Computed values

At the RPBE + dilute-defect thermodynamics level, an added Ti atom in titanium trialuminide (Al₃Ti) in I4/mmm (on the Al sublattice, displacing the host Al, D0_22 type) (remark: not checked against measurements; a host atom left its site as it relaxed; may not be converged with the cell's size) shows an effective defect formation energy in the stoichiometric compound at low temperature of 3.87 eV.